Q: What does r2SCAN+rVV10 give for the ligand transfer F* + GeCl4 → Cl* + GeFCl3, which hands Cl to a top Sn atom (originally bonded to 6 F) on SnF4(001) (1.65 nm² cell)?
A: The Cl-Sn distance of the newly formed bond in the product is 2.27 Å.

Task: estimate the harmonic transition-state theory on RPBE//rev-vdW-DF2 result for Al(CH3CH(CH2)CH3)Br* ⟶ Al(CH3CH(CH2)CH3)* + Br* over the Al termination of D023-type ZrAl3(110).
Answer: log10 kf(200 °C) in s⁻¹ 10.8, log10 kf(300 °C) in s⁻¹ 11.0, log10 kf(400 °C) in s⁻¹ 11.2 and log10 of the reverse rate coefficient in s⁻¹ per surface site at 300 °C, for unit coverages of the reacting species 10.2

Q: What does DFT (r2SCAN) give for Co_i in amorphous GeO2 (charge q = +2, average of all cells) (remark: a learned potential made the glass)?
A: The Bader net charge qB of Co at the top of the migration barrier is 1.42 e, the total magnetic moment at the transition state of migration is 3 Bohr magnetons, the d_min(Co–X), X = any atom, migration saddle point is 1.96 Å and the elastic strain energy of the glass network at the migration transition state is 2.11 eV.

Task: estimate the HSE06 on r2SCAN+rVV10 geometries result for Li-doped tetragonal (P42/nmc) Hf0.5Zr0.5O2 with Li on 6.25% of cation sites and compensating vacancies on 4.69% of O sites (fully relaxed, single Hf15Zr15Li2O61 SQS) (remark: the same calculation in r2SCAN+rVV10 missed its lab check; the polar phase is strongly distorted; the tetragonal cell is distorted, and is tetragonal only on average; nearer to cubic than to tetragonal).
Answer: energy above the polar orthorhombic phase (Pca2_1) -30.9 meV per formula unit

Task: estimate the rev-vdW-DF2//r2SCAN+rVV10 result for the etch step (*N)2(*NH)SiF + HF(g) → (*N)(*NH)SiF2 + *NH (HF breaking the Si-N back bond (to *N)) on amorphous Si3N4 with 4.3 F and 4.3 NH per nm² (at the Si that starts bonded to F at 1.59, N at 1.69, N at 1.80 and N at 1.84 Å, whose 1.80 Å bond breaks, 1.16 nm² cell) (remark: r2SCAN+rVV10 missed its lab check on barriers; a ligand bridges two atoms, which the equation doesn't show; its edge-sharing tetrahedra may be unusually reactive; one patch of a glass that a learned potential made; one site of one small amorphous model; the surface is metastable, as it has a lower form).
Answer: reverse barrier 0.78 eV

Q: What does ωB97M-V//ωB97X-D3(BJ) give for the ion-pair channel of gas-phase Co(CO)(NO)(py) under electron impact, e⁻ + Co(CO)(NO)(py) → Co(CO)(NO)⁻ + C5H5N•⁺ + e⁻ (py: pyridine) (remark: not checked against measurements; spin-contaminated)?
A: The Eth (thermochemical, 0 K) is 8.88 eV.

Task: estimate the optB88-vdW//rev-vdW-DF2 result for the reaction Ni(iPr-dad)* → Ni(CH3CH(CH2)NCHCHNCH(CH3)CH3)* + H* on Al-terminated NiAl(100) (iPr-dad: 1,4-diisopropyl-1,4-diazabutadiene) (remark: the same calculation in rev-vdW-DF2 missed its lab check).
Answer: ETS − EIS, with the adsorbed reactant as initial state 1.31 eV

Task: estimate the r2SCAN with half a core hole result for an O atom (neighbours Ga at 1.85 Å (which has 4 O), Ga at 1.93 Å (5 O), Zn at 2.12 Å (4 O), In at 2.25 Å (6 O); 3.6 Å from the defect) at an O vacancy (charge 0; the missing O was bonded to 2 In and 1 Ga; nearest metals In at 1.7 Å, In at 1.8 Å, Ga at 2.2 Å, Ga at 2.9 Å and In at 3.4 Å) in InGaZnO4 (amorphous, low density, 5.24 g/cm³) (broadened by 1 eV, energy scale aligned to the experimental peak of ZnO) (remark: such values missed their lab check; a learned potential made the glass).
Answer: O K-edge absorption onset at a cross section of 0.25 Mb 532.28 eV, O K-edge absorption centroid position in the 528–548 eV window 539.19 eV, O K-edge XANES peak energy (peak 1 of 3) 534.2 eV, E_peak (O K-edge XAS, 2nd of 3 peaks) 538.2 eV and O K-edge XANES peak position (peak 3 of 3) 540.5 eV

Task: estimate the r2SCAN+rVV10 result for the band of the wag of OH2 bonded to Mg (mixed with the rock of OH2 bonded to Mg; skeletal bend at Si bonded to four O; one mode per cell) at the reacting site before the step Mg-O-H* + Hf(NMe2)4 → Mg-O-Hf(NMe2)3* + HNMe2 (earlier: MgCp2 binds at O-H and loses Cp as CpH, then H2O replaces the grafted group's Cp with OH, releasing CpH) on α-cristobalite SiO2(101) with 4.9 single silanols per nm² (1.6 nm² cell) (remark: other bonds also changed, which the equation doesn't show).
Answer: band composition (share of the assigned motion) 29 %

Q: What does DD-RSH-CAM give for Mo(Zn) in ZnTe (zinc telluride) in #216 (remark: a charge may not be stable)?
A: The maximum stable charge state, q_max is 2 e and the minimum stable charge state is -2 e.

Task: estimate the PBEsol ΔSCF on r2SCAN geometries result for the Si(La)–Si(La) complex in hexagonal lanthanum oxide in #164 (charge 0, atom: O with 1 Si at 1.64 Å and 3 La at 2.51 to 3.27 Å, 1.6 Å from the defect) (remark: such values missed their lab check).
Answer: O 1s binding energy shift with respect to the corresponding site in the pristine bulk 0.69 eV and ΔEB(O 1s) relative to the perfect-crystal O site average 0.82 eV

Task: estimate the HSE06 on r2SCAN geometries result for an O atom (bonded to 3 In and 1 Zn; 3.03 Å from the defect) at an O vacancy holding one H (charge +1; as H on metal; the missing O was bonded to 3 In; nearest metals In at 1.9 Å, In at 2.0 Å, In at 2.1 Å, In at 3.6 Å and In at 3.7 Å) in amorphous In-Zn oxide (In:Zn = 5:1) (remark: such values missed their lab check; a learned potential made the glass).
Answer: ¹⁷O QCC (C_Q) 1.28 MHz

Task: estimate the PBEsol on rescaled r2SCAN geometries result for a free-standing 0.47 nm thick (110) film of TaN in Fm-3m (3 atomic layers) (remark: functionals differ widely on its moments).
Answer: largest local magnetic moment on any atom 0.00 Bohr magnetons

Q: What does r2SCAN+rVV10 give for the band of the rock of CH3 bonded to N (the higher in wavenumber of 2 such; one mode per cell) at the reacting site after the step SiMe3(NMe2) → SiMe3* + NMe2* on bare m-HfO2(-111) (cell covering 1.3 square nanometres) (remark: the product may have lower forms)?
A: The band composition (share of the assigned motion) is 76 %.

Task: estimate the r2SCAN-D4/SMD//B3LYP-D4 result for the aqueous-phase process H3PO4 + TiF3(NH2) → NH3 + TiF3(OP(O)(OH)2) (purely implicit solvation in pure water, undissociated molecules at 1 M) (remark: checked against only a few measurements).
Answer: reaction free energy at 25 °C -46.7 kJ mol⁻¹

Q: What does DD-PBE0 on HSE06 geometries give for C on O's site next to Sr on Hf's site in HfZrO4 in Pc (polar orthorhombic phase, Hf and Zr in alternate (001) planes, charge -1, spin 1/2, on the O site with 2 Hf and 1 Zr at a mean 2.11 Å, about C1 symmetry, nucleus: Zr with 7 O at 2.05 to 2.30 Å, 3.55 Å from the atom with the most spin) (remark: the isotropic part lacks core polarization)?
A: The axial hyperfine parameter b of ⁹¹Zr (defined by A∥ = a + 2b) is -1.31 MHz.

Q: What does DFT (r2SCAN) give for 2H-CdS (P6₃mc) with Ga substituting for 1.39% of the Cd, 2.8×10²⁰ cm⁻³ (periodically arranged neutral impurities, cell dimensions from r2SCAN+rVV10 for the undoped crystal, no spin-orbit interaction) (remark: the same calculation in HSE06 missed its lab check)?
A: The Fermi level position above the VBM is 2.302 eV, the increase in the optical absorption threshold energy is 0.730 eV, the electron optical effective mass is 0.307 m_e and the unscreened free-carrier plasma energy is 1.12 eV.

Task: estimate the r2SCAN+rVV10 result for Ca+Si co-substituted rocksalt Al0.67Sc0.33N (cation-site fractions: 8.33% Ca, 8.33% Si) (fully relaxed, single Al24Sc16Si4Ca4N48 SQS).
Answer: mean atomic charge of Al from Bader analysis 2.51 e, mean atomic charge of Sc from Bader analysis 1.89 e, mean atomic charge of Ca from Bader analysis 1.38 e, mean atomic charge of Si from Bader analysis 3.03 e and mean atomic charge of N from Bader analysis -2.25 e

Q: What does harmonic transition-state theory on RPBE//rev-vdW-DF2 give for the reaction Ir(EtCp)(chd)* → Ir(cyclo[CH2CHCHCHCHCH])(EtCp)* + H* on Ir(211) precovered with 1.6 (EtCp) per nm² (1.82 nm² cell, chd: 1,3-cyclohexadiene) (remark: an adsorbate's ring lies on the surface, and has nearly left its metal; may be too fast, as any rise to the separated fragments isn't counted; the reactant is unbound in this method, so this means little)?
A: The log10 kf(200 °C) in s⁻¹ is 7.9, the log10 kf(300 °C) in s⁻¹ is 8.8 and the log10 kf(400 °C) in s⁻¹ is 9.4.

Task: estimate the r2SCAN+rVV10//rev-vdW-DF2 result for CH3CHNCH3 adsorbed on Ni/Si-terminated NiSi(010) (axes b < a < c) (remark: the same calculation in rev-vdW-DF2 missed its lab check on binding energies).
Answer: harmonic Gibbs free energy of adsorption at 10 Pa and 200 °C -1.16 eV, harmonic Gibbs free energy of adsorption at 10 Pa and 300 °C -0.87 eV and harmonic Gibbs free energy of adsorption at 10 Pa and 400 °C -0.58 eV

Task: estimate the r2SCAN+rVV10 result for a single Cu adatom on the Al_0.75W_0.25 top layer of Al(111) (remark: this method missed its lab check on metal adatoms; the adatom is metastable, as it's lower once it enters or rearranges the surface; the added element's arrangement is assumed).
Answer: adsorption energy relative to the free atom (negative = bound) -3.212 eV

Task: estimate the r2SCAN+rVV10 result for the reaction In(CH3)2* → InCH3* + CH3* (decomposition of an adsorbed fragment; the group's CH3 moves to a surface In atom that is bonded to its site, and its In atom bonds to a surface In atom that is bonded to its site) at two bonded surface atoms (In-CH3 and P-In(CH3)2) on otherwise clean InP(110) (1.47 nm² cell) (remark: the surface rearranged as it relaxed).
Answer: transition-state interatomic distance of the C–In bond made in the reaction 2.43 Å, R(In-In) in the transition-state geometry, new bond 2.85 Å, d(In–C) at the TS (bond cleaved) 2.46 Å and lower bound on the magnitude of the imaginary frequency at the transition state 99 cm^-1

Q: What does hybrid DFT (HSE06) give for an O vacancy holding one H in amorphous Sn-Zn oxide (Sn:Zn = 1:2) (mean over sites, Fermi level at the conduction band minimum, against ½O2 and ½H2) (remark: a learned potential made the glass; not checked against measurements; some of its traps are shallow in r2SCAN, and may ionise in a larger cell)?
A: The formation energy in charge state -1 is 4.19 eV.

Task: estimate the RPBE//rev-vdW-DF2 result for CH2CHCH2 on Ni-terminated δ-Ni2Si(100) (b < a < c setting) with 11.5 Si nm⁻² preadsorbed (1.05 nm² of surface per periodic cell) (remark: the same calculation in rev-vdW-DF2 missed its lab check on clean surfaces; the surface itself rearranges).
Answer: formation energy referenced to gas-phase CH4 and H2 2.49 eV and change in E_ads with respect to the pristine surface (positive = less strongly bound) -0.45 eV